Calculated properties

| Compound | Space group | Case | Theory | Result |
|---|---|---|---|---|
| tetragonal Br1 Cl10 Cs4 I1 Sb2 | No. 123 | gap: HSE06, wavelength: 1064, thickness: 500 | an independent-particle absorption spectrum (r2SCAN, shifted to HSE06's gap) | calculated optical absorption edge minus bandgap 0.20 eV; optical birefringence at 1064 nm 0.261 |
| calcite-type vanadium(III) borate | - | gap: own, wavelength: 589, thickness: 500 | r2SCAN+U | calculated optical absorption edge minus bandgap 0.54 eV; calculated Kane energy E_P of the lowest direct interband transition 0.00 eV; optical constant n at 589 nm 1.95; optical birefringence at 589 nm 0.326 |
| orthorhombic Hg1 O7 Sb2 Sr1 | No. 74 | gap: G0W0, wavelength: 589, thickness: 500 | an independent-particle absorption spectrum (r2SCAN, shifted to G0W0's gap) | calculated optical absorption edge minus bandgap 0.91 eV; optical constant n at 589 nm 1.97; optical birefringence at 589 nm 0.056 |